With DFT-HSE06, we obtain for the (010) surface of PtSbSe (space group Pmn21) (20.7 Å film) a density of states within about 0.2 eV of the Fermi level of 0.393 states/eV per atom.